* NbSi2P4H (space group P63/mmc): r2SCAN, of the electrons alone, at long wavelengths linear birefringence 0.486, refractive index 3.270